Calculated properties

Q: What does DFT-r2SCAN give for MnN5Y4 (space group C2/m)?
A: The volume per atom is 13.5 A^3/atom.

Q: What does DFT-r2SCAN give for the (11-20) surface of Zr3O (space group P6222)?
A: The work function is 3.97 eV.

Q: What does r2SCAN+rVV10 give for Br6SiYb (space group P-3)?
A: The E_form is -1.35 eV per atom.

Task: estimate the HSEsol result for Ga3RhO6 (space group R3).
Answer: calculated bandgap energy 3.85 eV

Task: estimate the DFT-r2SCAN result for Ni2CuC2 (space group R-3m).
Answer: mass density 5.84 g/cc, decomposition energy (negative if stable) 294 meV atom⁻¹, crystal binding energy relative to isolated atoms 5.39 eV per atom and density of states at the Fermi energy 0.38 per eV per atom

Q: What does DFT-r2SCAN give for Ag2HfO5Si (space group Pnma)?
A: The mass density is 7.33 g/cc, the decomposition energy (negative if stable) is 43 meV atom⁻¹ and the crystal binding energy relative to isolated atoms is 5.75 eV per atom.

Q: What does r2SCAN+rVV10 give for GeSe3S (space group Pna21)?
A: The mass density is 4.13 g/cc, the decomposition energy (negative if stable) is 22 meV atom⁻¹ and the crystal binding energy relative to isolated atoms is 3.24 eV per atom.

Task: estimate the revTPSS result for Co12PtRh3 (space group Imm2).
Answer: highest magnetic moment on any atom 1.85 Bohr magnetons, magnetisation μ_0M 1.51 T, magnitude of the spin polarization at the Fermi level 56 % and energy of the lowest non-ferromagnetic order relative to the ferromagnetic state 266 meV per magnetic atom

Task: estimate the r2SCAN+U result for Fe3O6Rh (space group Ia-3).
Answer: calculated direct gap E_g^dir 1.29 eV

Task: estimate the DFT-r2SCAN result for Al6CuFe2Pd3 (space group P4/mmm).
Answer: volume per atom 13.4 A^3/atom

Q: What does DFT-r2SCAN give for Mn3P2 (space group R32)?
A: The net magnetization is 0.00 μ_B/atom.

Q: What does r2SCAN+DMFT on the frontier bands at 600 K give for O2V (space group P2_1/c) (bands: r2scan, kelvin: 600)?
A: The instantaneous local moment √⟨m_z²⟩ from DMFT for the frontier bands is 1 Bohr magnetons.

Q: What does DFT-r2SCAN give for O6Ta2V (space group Pbcn)?
A: The bulk modulus B is 164 GPa.

Q: What does r2SCAN+rVV10 give for CaY2S4 (space group I-4m2)?
A: The bulk modulus B is 66 GPa.

Task: estimate the r2SCAN+rVV10 result for CaGa2BiAs (space group P21/m).
Answer: volume per atom 25.9 A^3/atom

Q: What does r2SCAN+rVV10 give for Bi2IrO5 (space group C2/c)?
A: The highest magnetic moment on any atom is 0.31 Bohr magnetons, the magnetisation μ_0M is 0.00 T and the energy of the lowest non-ferromagnetic order relative to the ferromagnetic state is -18 meV per magnetic atom.